NiO (space group P42/mmc), -2% strain applied along the [100] axis; rigid-ion Morse (force field); min. optical phonon freq. at Γ (imag. as negative): 90.42 1/cm